DFT results

Ba2CuAu6Sn (space group No. 12) by DFT-r2SCAN => optical dielectric constant (real part, 633 nm) -5.5, imaginary dielectric function ε2(633 nm) 16
BaLa3Al2 (space group No. 26) by DFT-r2SCAN => optical dielectric constant (real part, 633 nm) -3.7, imaginary dielectric function ε2(633 nm) 23
Hf2GaAl3 (space group No. 166) by DFT-r2SCAN => optical dielectric constant (real part, 633 nm) 5.9, imaginary dielectric function ε2(633 nm) 33
CaCu2GeSi (space group No. 107) by DFT-r2SCAN => optical dielectric constant (real part, 633 nm) 0.09, imaginary dielectric function ε2(633 nm) 8.2
NiSnTe4 (space group No. 10) by r2SCAN+rVV10 => optical dielectric constant (real part, 633 nm) -5.4, imaginary dielectric function ε2(633 nm) 21
Cu4Ag3 (space group I4/mmm) by DFT-r2SCAN => optical dielectric constant (real part, 633 nm) -13, imaginary dielectric function ε2(633 nm) 5.1
Sc6Si2AsSe3 (space group No. 12) by DFT-r2SCAN => optical dielectric constant (real part, 633 nm) 4.1, imaginary dielectric function ε2(633 nm) 14
Y3Ir2In3 (space group No. 189) by DFT-r2SCAN => optical dielectric constant (real part, 633 nm) -6.1, imaginary dielectric function ε2(633 nm) 17
La4AgGa2 (space group R-3m) by DFT-r2SCAN => optical dielectric constant (real part, 633 nm) -0.21, imaginary dielectric function ε2(633 nm) 18
Hf3ZrPt12 (space group No. 123) by DFT-r2SCAN => optical dielectric constant (real part, 633 nm) 12, imaginary dielectric function ε2(633 nm) 43
YAg6In6 (space group No. 71) by DFT-r2SCAN => optical dielectric constant (real part, 633 nm) -12, imaginary dielectric function ε2(633 nm) 29
Nb2Zn2Al (space group No. 65) by DFT-r2SCAN => optical dielectric constant (real part, 633 nm) 2.5, imaginary dielectric function ε2(633 nm) 24
NdAuAs2 (space group No. 62) by DFT-r2SCAN => optical dielectric constant (real part, 633 nm) 13, imaginary dielectric function ε2(633 nm) 20
IrCu2Zn2 (space group C2/c) by DFT-r2SCAN => optical dielectric constant (real part, 633 nm) -8.1, imaginary dielectric function ε2(633 nm) 18
Pd5In2Ge (space group Pbam) by DFT-r2SCAN => optical dielectric constant (real part, 633 nm) -5.1, imaginary dielectric function ε2(633 nm) 15
Ti2RuGe2 (space group No. 127) by DFT-r2SCAN => optical dielectric constant (real part, 633 nm) 8.2, imaginary dielectric function ε2(633 nm) 21
NbBi (space group No. 51) by r2SCAN+rVV10 => optical dielectric constant (real part, 633 nm) 3.6, imaginary dielectric function ε2(633 nm) 27
Nb2Ru2In (space group No. 63) by DFT-r2SCAN => optical dielectric constant (real part, 633 nm) 16, imaginary dielectric function ε2(633 nm) 34
KBaPb4 (space group No. 216) by DFT-r2SCAN => optical dielectric constant (real part, 633 nm) -10, imaginary dielectric function ε2(633 nm) 5.3
In2Ga2Sn (space group No. 127) by DFT-r2SCAN => optical dielectric constant (real part, 633 nm) -40, imaginary dielectric function ε2(633 nm) 22
La2Sc2O (space group No. 123) by DFT-r2SCAN => optical dielectric constant (real part, 633 nm) -6.1, imaginary dielectric function ε2(633 nm) 16
AgTeSe2 (space group No. 139) by DFT-r2SCAN => optical dielectric constant (real part, 633 nm) -20, imaginary dielectric function ε2(633 nm) 4.6
Ti2VCo (space group Fm-3m) by DFT-r2SCAN => optical dielectric constant (real part, 633 nm) 14, imaginary dielectric function ε2(633 nm) 26
MgIrCuGa (space group No. 216) by DFT-r2SCAN => optical dielectric constant (real part, 633 nm) -8.4, imaginary dielectric function ε2(633 nm) 8.9
ScZrAu2 (space group No. 123) by DFT-r2SCAN => optical dielectric constant (real part, 633 nm) -4.9, imaginary dielectric function ε2(633 nm) 9.5
CoNi2CuN (space group No. 123) by DFT-r2SCAN => optical dielectric constant (real part, 633 nm) -1.3, imaginary dielectric function ε2(633 nm) 13
SrCa2 (space group No. 139) by DFT-r2SCAN => optical dielectric constant (real part, 633 nm) -9.0, imaginary dielectric function ε2(633 nm) 4.0
HfNbMo4 (space group No. 65) by DFT-r2SCAN => optical dielectric constant (real part, 633 nm) 1.2, imaginary dielectric function ε2(633 nm) 30
Sr4Mg3Ga2 (space group No. 12) by DFT-r2SCAN => optical dielectric constant (real part, 633 nm) -8.0, imaginary dielectric function ε2(633 nm) 12
Ca2MgZn4Si3 (space group No. 115) by DFT-r2SCAN => optical dielectric constant (real part, 633 nm) 12, imaginary dielectric function ε2(633 nm) 20
Ca2NiPt3As4 (space group No. 115) by DFT-r2SCAN => optical dielectric constant (real part, 633 nm) -5.8, imaginary dielectric function ε2(633 nm) 12
SrMg4Pt (space group No. 51) by DFT-r2SCAN => optical dielectric constant (real part, 633 nm) -10, imaginary dielectric function ε2(633 nm) 12